{"compound": "FeGaGe", "space_group": "Fddd", "system": "(010) surface, 4.3 Å film", "method": "HSE12s", "magnetic moment per atom [μB/atom]": 1.00}